Simulation summary

the reaction cyclo[C(CHCH2)CHCHCHCH]* → cyclo[C(CHCH2)CCHCHCH]* + H* on Al-terminated NiAl(100)
functional: harmonic transition-state theory on rev-vdW-DF2
remark: this method missed its lab check on barriers
log10 of the rate constant of the forward reaction in s⁻¹ at 200 °C: -6.9
log10 of the rate constant of the forward reaction in s⁻¹ at 300 °C: -3.4
log10 of the rate constant of the forward reaction in s⁻¹ at 400 °C: -0.9
common logarithm of the rate constant of the back reaction in s⁻¹ per site, at 300 °C and unit coverages: -1.7

gaseous YS, name: yttrium monosulfide
functional: binary-encounter-Bethe (BEB) theory on G0W0 levels//ωB97X-D3(BJ)
remark: not checked against measurements
total ionisation cross section σ_ion for 50 eV electrons: 11.8 Å²
total ionisation cross section σ_ion for 70 eV electrons: 11.3 Å²
total ionisation cross section σ_ion for 100 eV electrons: 10.2 Å²
total ionisation cross section σ_ion for 200 eV electrons: 7.32 Å²
total ionisation cross section σ_ion for 500 eV electrons: 4.01 Å²
total ionisation cross section σ_ion for 1000 eV electrons: 2.36 Å²

perfect face-centred cubic Cu, pulled normal to (221) at 0 K with the lateral lattice held and no shear, in its smallest cell, which allows no slip, tension positive
functional: r2SCAN
normal stress at 18% strain: 22.3 GPa
normal stress at 21% strain: 22.9 GPa
normal stress at 24% strain: 23.1 GPa
normal stress at 24.75% strain: 23.1 GPa
normal stress at 25.5% strain: 23.0 GPa
normal stress at 27% strain: 22.9 GPa

amorphous In-Zn oxide (In:Zn = 1:5), Zn atom (bonded to 4 O; 3.67 Å from the defect) at interstitial H (charge -1; as H on metal; nearest metals Zn at 1.7 Å, Zn at 1.7 Å, Zn at 2.6 Å, In at 2.6 Å and In at 3.3 Å)
functional: LAK on r²SCAN geometries
remark: such values missed their lab check; a learned potential made the glass; usually not the lowest form at this charge
C_Q(⁶⁷Zn): -22.9 MHz

InAlP2 (P-4m2) with C on 6.25% of the Al sites (6.8×10²⁰ cm⁻³), ordered alloy, periodic array of neutral dopants, at the undoped r2SCAN lattice, site symmetry m, no spin-orbit coupling
functional: LAK on r²SCAN geometries
remark: not checked against measurements; another form is close in energy, and other methods may prefer it; one dopant per cell can't show mixed charge states
free carriers per dopant in the host bands: 0.00

ZnO, S-for-O substitution paired with a vacancy on the Zn sublattice, charge +1, spin 1/2, about C1 symmetry, nucleus: Zn with 4 O at 1.94 to 1.98 Å, 3.57 Å from the atom with the most spin
functional: PBEsol on HSE06 geometries
remark: the isotropic part lacks core polarization
a_iso(⁶⁷Zn): -2.89 MHz
b(⁶⁷Zn) (hyperfine convention A∥ = a + 2b): 1.24 MHz

A-La₂O₃, Hf-for-La substitution paired with interstitial H, charge -1, spin 1/2, about Cs symmetry, nucleus: La with 7 O at 2.34 to 2.76 Å, 3.75 Å from the atom with the most spin
functional: DD-PBE0 on HSE06 geometries
remark: hardly checked against measurements for such a metal; a lower, rearranged state exists; the cell is far too small for this state; the orbital term is left out, and may be large; the isotropic part lacks core polarization
isotropic hyperfine constant a_iso of ¹³⁹La: 17.3 MHz
anisotropic ¹³⁹La hyperfine coupling constant b (A∥ = a + 2b): 5.64 MHz

surface-hydroxylated (0001) α-Al₂O₃ (areal density of bridging OH = 15.3 nm⁻²), Cl atom (in Cl2Sb; bonded to Sb; accepting an H bond from O; one of 2 alike) of the adsorbed product of the step O-H* + SbCl3 → O-SbCl2* + HCl, coverage 0.73 per nm²
functional: r²SCAN on r²SCAN+rVV10 geometries
remark: the product may have lower forms
ground-state partial charge on Cl from Bader analysis: -0.63 e
full span of initial-state Cl 2p3/2 XPS shifts within the set of like atoms (highest − lowest): 0.15 eV

amorphous InGaZnO_x (In/Ga/Zn molar ratio 4/1/1), O atom (neighbours Ga at 1.92 Å (which has 5 O), Ga at 1.95 Å (3 O), In at 2.19 Å (6 O), In at 2.28 Å (6 O); 3.08 Å from the defect) at an O vacancy with one H 3.2 Å away (charge -1; as H on metal; the missing O was bonded to 2 In, 1 Ga and 1 Zn; the metals nearest to the vacant site are Ga at 1.5 Å, In at 1.9 Å, In at 2.1 Å, Ga at 3.7 Å and In at 3.8 Å)
functional: LAK on r²SCAN geometries
remark: such values missed their lab check; a learned potential made the glass; it may ionize in a larger cell; metals trap two of the electrons, and in HSE06 such forms are almost never as stable as charge +1; includes a lasting rearrangement of the glass
electric quadrupole coupling constant C_Q of the O-17 nucleus: 2.45 MHz
quadrupole asymmetry parameter η: 0.77

GaAs, C-for-As substitution paired with antisite Ga on the As sublattice, charge +1, Cs symmetry, local vibrational mode: the highest of 3
functional: PBEsol at r²SCAN's lattice
remark: the structure may be metastable in r2SCAN; the ground state's spin is unsure
ω_harm (64-site cell, 1 k-point): 575 1/cm

monoclinic HfO2 (P21/c), Si on Hf's site next to W on Hf's site, net spin 2 μB at charge 0 and 1 μB at charge -1, in a metastable form at charge -1
functional: r2SCAN
remark: this method missed its lab check
(0/-) level relative to the valence band maximum: 4.23 eV
(0/-) level's depth below the conduction band minimum: 0.36 eV

rhombohedral BaTiO₃, Mo-for-Ba substitution
functional: DD-RSH-CAM
remark: this charge state isn't settled
nearest-neighbour distance dNN of Mo (neighbour: O), charge +1: 1.96 Å
displacement of Mo from the lattice site in charge state +1: 0.94 Å
nearest-neighbour distance dNN of Mo (neighbour: O), charge -2: 1.96 Å
displacement of Mo from the lattice site in charge state -2: 1.11 Å

gas-phase reaction between SiH₂Cl₂ and atomic F yielding SiHCl₂ and HF by abstraction
functional: r²SCAN-D4 on a saddle from the learned potential OrbMol-v2
remark: not checked against measurements; DFT didn't confirm this saddle
doublet transition-state energy without ZPE, relative to the free reactants: -8.8 kJ/mol

adsorbed SiH₄ reacting with adsorbed F to give adsorbed SiH₃ plus adsorbed HF on the Si-terminated (101̄2) surface of NbSi₂ precovered with 16.3 F per nm², 1.53 nm² cell
functional: r²SCAN+rVV10//rev-vdW-DF2
remark: not checked against measurements; the surface itself rearranges; it may split as it lands; the layer rearranges into a higher form than its reference, and a lower one may exist; the layer has a lower arrangement that the search missed; may include a further rebuilding of the surface
reaction energy with each species adsorbed separately: 1.45 eV

amorphous indium-gallium oxide (1:1 In:Ga), Ga atom (bonded to 4 O; to 5 O without the defect; 2.96 Å from the defect) at an O vacancy holding two H (charge +2; as one H on metal and a hydroxyl; the missing O was bonded to 2 In and 2 Ga; nearest metals Ga at 2.0 Å, In at 2.3 Å, Ga at 2.3 Å, In at 3.0 Å and In at 3.3 Å)
functional: r2SCAN
remark: such values missed their lab check; a learned potential made the glass; the sign means little, as η is near 1
⁷¹Ga quadrupole coupling C_Q (eQV_zz/h): 30.3 MHz
quadrupole asymmetry parameter η: 0.92

bare (0001)-oriented cobalt surface, C atom (bonded to H and 2 C, and to 2 Co of the surface) of intact adsorbed benzotriazole, coverage 1.19 per nm²
functional: r²SCAN+rVV10
C–H bond length: 1.10 Å
bond length d(C-C): 1.44 Å
shortest C–Co bond length to the surface: 2.19 Å
longest C–Co bond length to the surface: 2.35 Å
vertical position with respect to the top non-H surface atom prior to adsorption: 1.9 Å